Q: What does r2SCAN+rVV10 give for the reaction Cl* + H* → HCl(g) (recombinative desorption) at neighbouring atoms of two dimers in one row (Si-Cl and Si-H) on otherwise clean Si0.25Ge0.75(001)-2×1 (cell cross-section 2.51 nm² parallel to the surface) (remark: this method missed its lab check on barriers; one random arrangement of the alloy; the saddle may be that of another motion)?
A: The activation energy is 2.39 eV, the reverse barrier from the adsorbed products is 0.03 eV and the energetic span δE, max(Ej − Ei) with state j after state i, desorption included is 2.70 eV.

Q: What does rev-vdW-DF2 give for the reaction SiClF* → SiCl* + F* on Si-terminated Mo3Si(110) (remark: not checked against measurements)?
A: The reaction energy relative to isolated adsorbed species, without coadsorbate interactions is 0.15 eV.